DFT results

La2AgSi3 (#187) by vdW-DF-cx -> density of states within about 0.4 eV of the Fermi level 0.562 states/eV per atom
Ti6PdIn (Pm-3), neutral Pd vacancy, 32-atom cell by r²SCAN-L -> density of states within about 0.4 eV of the Fermi level 1.333 states/eV per atom